Calculated properties

DD-RSH-CAM run on CuAu-ordered Ga0.5Al0.5As, O incorporated on the As sublattice, ordered phase of the alloy (remark: this method missed its lab check) finished: transition level above valence band (+1/-1) = 1.11 eV, transition level below conduction band (+1/-1) = 0.92 eV
DD-RSH-CAM run on t-HfO2, Al incorporated on the Hf sublattice (remark: this method missed its lab check) finished: transition level above valence band (+1/-1) = 2.21 eV, transition level below conduction band (+1/-1) = 5.10 eV